- rhombohedral lanthanum aluminum oxide (R-3c, #167), N substitutional on O (NO), spin magnetic moments of 1 and 2 μB in charge states +2 and +1, respectively, metastable in charge state +1: hybrid DFT (HSE06) (remark: one charge is never the lowest (negative U); a lower electronic state was found; from an extrapolated curve; such values missed their lab check) reorganization energy in charge state +1, from the optimized geometry of charge state +2 1.39 eV, mean number of phonons emitted (Huang–Rhys factor) on relaxing in charge state +1 from the charge +2 geometry 53
- reaction SiBr* + H* → HBr* + Si* on Mo/Si-terminated tetragonal MoSi2(110): RPBE//rev-vdW-DF2 (remark: not checked against measurements) energy change of the surface reaction, each species adsorbed on its own 0.76 eV
- gas-phase protolysis Ti(CH3)2Cp2 + CH3OH → Ti(CH3O)(CH3)Cp2 + CH4: ωB97X-D3(BJ) activation entropy at 298 K and 1 bar relative to the separated reactants on the singlet surface -187.2 J/(mol K), ZPE(TS) − ΣZPE(isolated reactants) for the singlet path 1.0 kJ/mol
- Ir diffusion along the (11-21)[1-100] symmetric tilt grain boundary in hcp Ru: DFT (r2SCAN) (remark: this method missed its lab check) energy penalty for substitutional occupancy by Ir relative to its most stable state there 0.00 eV, energy of the Ir_Ru–v_Ru pair above the most favourable Ir configuration there 1.86 eV
- elementary step HCHO* → CH2* + O* over Mo(110) in the presence of 1.7 adsorbed PhEt molecules per nm², 1.75 nm² cell, PhEt: ethylbenzene: harmonic transition-state theory on RPBE//rev-vdW-DF2 (remark: the search may have missed a lower arrangement of the layer) log10(k1/s⁻¹), forward step, T = 200 °C 7.2, log10(k1/s⁻¹), forward step, T = 300 °C 8.2, log10(k1/s⁻¹), forward step, T = 400 °C 9.0, log10 of the reverse rate constant in s⁻¹ at 300 °C, per site at unit coverages -6.6
- antipolar HfO2 (orthorhombic, Pbca, No. 61) with cation-site occupancies of 12.5% La and 6.25% Si and a compensating O-site vacancy fraction of 3.12%, cell and ions relaxed to zero stress, single Hf26La4Si2O62 SQS cell: r²SCAN+rVV10 cell volume normalized per cation site 34.21 Å^3
- the gas-phase abstraction Sn(CH3)4 + NH2 → Sn(CH2)(CH3)3 + NH3: ωB97M-V//ωB97X-D3(BJ) (remark: this method missed its lab check on activation energies) enthalpy of the doublet transition state relative to the separated reactants at 298 K 34.7 kJ/mol
- Nb diffusion along the Ir(111)/Ti-terminated TiN(111) coincidence interface, domain-matched at 16:13 surface unit cells, 13.9° twist, TiN carrying strains of 0.8% and 0.8%: DFT (PBEsol) (remark: the same calculation in r2SCAN missed its lab check; an idealized interface; metastable, as the host can rebuild around the defect) migration barrier of the Nb_Ir–V_Ir complex in the [-101] direction 2.96 eV, migration barrier of the Nb_Ir–V_Ir complex in the [1-21] direction 2.96 eV
- NH2/NH-terminated β-Si3N4(0001) (6.0 NH2 nm⁻², 6.0 NH nm⁻²), those unreacted N-H bonds that were held in place (19 per cell) around the step N-H* + Hf(MeCp)2Me(OMe) → N-Hf(MeCp)2(OMe)* + CH4, 1.5 nm² per periodic cell: finite-field PBEsol (remark: not checked against measurements; the product may have lower forms; each bond is taken as a local mode) sum of the infrared intensities of their stretching vibrations after the step, for light polarized along the surface normal 208 km/mol
- BSG (Si30B8O72, B:Si = 4:15), one H2O molecule, at one cell's bottleneck, in a ring of 6 Si, 2 B and 8 O atoms, centred 2.18 Å from the nearest atom of the undisturbed glass, closest contact H to O 1.62 Å: transition-state theory on r²SCAN+rVV10 (remark: not checked against measurements; the glass is a bond-switching model; uncertain by an order of magnitude or more; a real film may be far more permeable) log10 of that cell's dilute-gas permeability in mol/(m s Pa) at 200 °C -20.7, log10 of that cell's dilute-gas permeability in mol/(m s Pa) at 400 °C -19.2, log10 of that cell's dilute-gas permeability in mol/(m s Pa) at 900 °C -17.6
- amorphous SiO2 with 4.1 OH per nm², band of the O-H stretch of hydrogen-bonded OH bonded to Si (the 2nd highest in wavenumber of 3 such; one mode per cell) at the reacting site before the step O-H* + (O)2Hf(NEtMe)2* → (O)3Hf(NEtMe)* + HNEtMe (earlier: Hf(NEtMe)4 binds at O-H and loses NEtMe as HNEtMe, then the grafted group loses NEtMe as HNEtMe to another O-H), 1.5 nm² cell: DFT (PBEsol) (remark: such values missed their lab check in r2SCAN+rVV10; one small patch, and a learned potential made the glass) vibrational frequency in the harmonic approximation 3346 cm⁻¹
- SiO2/Si0.75Ge0.25(001) interface with the Si0.75Ge0.25 strained to Si, Si dangling bond (backed by two Si and one Ge, a model of the Pb1 centre) near the interface, 1.0 Å into the Si0.75Ge0.25 from interface 1, total charge -1, reaction: Si-H → H in one of that atom's back bonds: r²SCAN + transition-state theory with a kT/h prefactor (remark: one path at one site in one model; a carrier stays in the bands, so the reacting atoms have another charge; the same calculation in HSE06 missed its lab check) log10(kf/s⁻¹) with zero-point energy correction at 125 °C -11.3, log10(kf/s⁻¹) with zero-point energy correction at 400 °C -1.2
- H interstitial defect near the HfO2–GaAs(110) interface, 1.9 Å into the GaAs from interface 2, the lower (110) face of GaAs against HfO2, bonded to 1 As + 1 Ga at charge +1, bonded to 1 Ga at charge -1: HISS (remark: one site in one model; shallow levels aren't counted; includes a wider rearrangement of the stack; its depth differs with its charge) stable charge state q at EF = EV (GaAs) 1 e, favored charge state under n-type-limit conditions, EF = EC of GaAs -1 e
- Ge(110):H (1 H per top Ge), etch step (*Ge)(*GeH)2Ge(CH3) + H2O(g) → (*Ge)(*GeH)Ge(CH3)(OH) + *GeH2 (H2O breaking the Ge-Ge chain bond), A_cell = 1.36 nm²: r²SCAN+rVV10 newly formed Ge–O bond distance in the product state 1.80 Å, newly formed Ge–H bond distance in the product state 1.53 Å
- Ir(cod)Cp adsorbed on Ir(211), cod: 1,5-cyclooctadiene: optB88-vdW//rev-vdW-DF2 (remark: the same calculation in rev-vdW-DF2 missed its lab check; an adsorbate's ring lies on the surface, and has nearly left its metal) formation energy (against Ir(cod)Cp(g)) -3.96 eV, reaction energy of formation from solid iridium, gaseous CH4 and gaseous H2 10.36 eV
- Al2O3/Si(001), O atom (bonded to 2 Si at 1.74 to 1.75 Å and 1 Al at 2.05 Å; 3.2 Å from the defect's centre; 0.1 Å into the amorphous Al2O3 from the interface) at an O vacancy (charge +2; 2.8 Å into the amorphous Al2O3 from the interface) in a stack: HSE06 ΔSCF (remark: atoms' shifts narrowly missed their lab check; one small model of the interface; includes a wider rearrangement of the stack; not converged with the cell's size) O 1s core-level shift (CLS) referenced to the same atom in the defect-free cell 1.52 eV
- a-InGaZnO4, reaction In-O + HF → In-F + H-O of one molecule with one In-O bond, at one 2.2 Å bond picked for a low transition state, with the attacked In bonded to 5 O, and the leaving O to 2 Zn and 2 In at angles of 103°, 104° and 105° to the bond, before the molecule comes: r²SCAN+rVV10 (remark: a learned potential made the glass) net Bader charge of the indium atom under attack 1.90 e, q_Bader(leaving O) -1.26 e
- beta-gallia, vacancy-N pair (VO–NO), 3-fold Ga-coordinated O site (mean distance 1.91 Å) and 4-fold Ga-coordinated O site (mean distance 2.01 Å), total magnetic moment 0 μB for q = +1 and 1 μB for q = 0, metastable configuration for q = +1: HISS + one-dimensional multiphonon theory with HSE06 coupling (remark: one charge is never the lowest (negative U); one vibration describes it poorly; from an extrapolated curve; other routes probably dominate; such values missed their lab check badly, and real capture can be far faster) direct non-radiative multiphonon capture cross-section for electrons at 300 K, defect initially in charge state +1 1.6e-15 cm²
- wurtzite aluminum nitride, Mn substitutional on Al (MnAl), charge +2, spin 1, about C3v symmetry, nucleus: N with 1 Mn at 1.80 Å and 3 Al at 1.98 to 2.00 Å, 1.8 Å from the atom with the most spin, mean of 3 alike: PBEsol on HSE06 geometries isotropic hyperfine parameter A_iso of ¹⁴N -1.73 MHz, ¹⁴N anisotropic hyperfine constant b (A∥ = a + 2b) -1.50 MHz, ¹⁴N NQCC 1.38 MHz, atomic spin population (Voronoi partitioning) 0.022 electrons
- CuH adsorbed on Al/Cu-terminated θ-CuAl2(101): RPBE//rev-vdW-DF2 (remark: the same calculation in rev-vdW-DF2 missed its lab check) E_f relative to Cu(s) and H2(g) -0.11 eV
- Fd-3m diamond containing 5.5×10²¹ cm⁻³ of substitutional Sb (3.12% of all C sites), neutral dopants in a periodic supercell, undoped r2SCAN lattice parameters, without SOC: TASK on r²SCAN geometries (remark: not checked against measurements) EF relative to the CB edge (undoped host, rigid bands, equal number of added electrons) 0.674 eV, rigid-band DOS at EF of the host at the same n-type carrier concentration 1.4e+22 per eV per cm³
- α-Al2O3 (R-3c), Ag on Al's site, charge +1, spin 1/2, about C1 symmetry, nucleus: O with 3 Al at 1.85 to 1.99 Å and 1 Ag at 2.12 Å, 2.12 Å from the atom with the most spin: DD-PBE0 on HSE06 geometries (remark: the sign means little, as η is near 1) quadrupolar coupling constant χ of oxygen-17 -3.30 MHz
- H interstitial in amorphous In-Al-Zn-O (In:Al:Zn = 3:1:2), averaged over samples: DD-PBE0 + transition-state theory with r²SCAN prefactors (remark: a learned potential made the glass; the activation energy is too high, to judge by measurements on In-Ga-Zn oxides) log10 D (cm²/s) at 100 °C, EF at the CBM, with trapping in charge state -1 -18.6, log10 D (cm²/s) at 200 °C, EF at the CBM, with trapping in charge state -1 -15.0, log10 D (cm²/s) at 300 °C, EF at the CBM, with trapping in charge state -1 -12.6, log10 D (cm²/s) at 400 °C, EF at the CBM, with trapping in charge state -1 -11.0
- acid attack by aqueous H3O⁺ on the silicon nitride model cluster SiF3-N(SiH3)2 with hydrolysis of its Si–N bond, 4 additional explicit water molecules, 1 M etchant, associative mechanism: ωB97M-V/SMD//B3LYP-D4 (remark: this method missed its lab check; probably too high, as the hydronium must stay beside the bond) free energy of the pre-reaction complex with respect to the isolated reactants at 25 °C 31.8 kJ/mol, Gibbs free energy change at 25 °C from the separated reactants to transition state 1 (Si-O bond-forming step) 44.8 kJ/mol, G(first intermediate, adduct) − G(separated reactants) at 25 °C 35.6 kJ/mol, ΔG(separated reactants → TS2) at 25 °C with 2 H transfers in TS2 53.9 kJ/mol, G(INT2, adduct) − G(separated reactants) at 25 °C 23.0 kJ/mol, TS3 free energy vs. free reactants (Si-N bond rupture, 25 °C) 28.4 kJ/mol